Computed values

1. ThCr2Ge2 [I4/mmm]: DFT-r2SCAN Cr spin moment magnitude (with SOC) 3.18 μ_B
2. Fe2BiSr3O9 [No. 164]: r2SCAN+U Fe spin moment magnitude (with SOC) 3.72 μ_B
3. SnPd8Fe2 [No. 12]: DFT-r2SCAN Fe spin moment magnitude (with SOC) 3.50 μ_B, spin contribution to the total magnetic moment with SOC 8.24 μB per formula unit
4. UFe2Tl2Se4 [No. 12]: DFT-r2SCAN Fe spin moment magnitude (with SOC) 3.09 μ_B, U spin moment magnitude (with SOC) 2.17 μ_B, spin contribution to the total magnetic moment with SOC 4.12 μB per formula unit
5. TaMnFeGa [F-43m]: DFT-r2SCAN Ta spin moment magnitude (with SOC) 0.58 μ_B, Mn spin moment magnitude (with SOC) 3.32 μ_B, Fe spin moment magnitude (with SOC) 2.55 μ_B, spin contribution to the total magnetic moment with SOC 4.94 μB per formula unit
6. Ir5Rh2Cr [No. 139]: DFT-r2SCAN Cr spin moment magnitude (with SOC) 2.29 μ_B, Rh spin moment magnitude (with SOC) 0.17 μ_B, Ir spin moment magnitude (with SOC) 0.18 μ_B, spin contribution to the total magnetic moment with SOC 1.15 μB per formula unit
7. Np2NaCl8 [No. 2]: r2SCAN+rVV10 Np spin moment magnitude (with SOC) 3.09 μ_B, spin contribution to the total magnetic moment with SOC 6.74 μB per formula unit
8. MgAmSi2O6 [C2/c]: DFT-r2SCAN Am spin moment magnitude (with SOC) 6.13 μ_B
9. TlMnCl3 [Pnma]: r2SCAN+U+rVV10 Mn spin moment magnitude (with SOC) 4.44 μ_B
10. Fe4ZrHf [No. 216]: DFT-r2SCAN Hf spin moment magnitude (with SOC) 0.60 μ_B, Zr spin moment magnitude (with SOC) 0.69 μ_B, Fe spin moment magnitude (with SOC) 2.48 μ_B, spin contribution to the total magnetic moment with SOC 7.24 μB per formula unit
11. Fe8TaTi3 [No. 160]: DFT-r2SCAN Ta spin moment magnitude (with SOC) 0.57 μ_B, Fe spin moment magnitude (with SOC) 2.44 μ_B, spin contribution to the total magnetic moment with SOC 14.04 μB per formula unit
12. MoTaRa2O6 [No. 225]: r2SCAN+U Mo spin moment magnitude (with SOC) 1.74 μ_B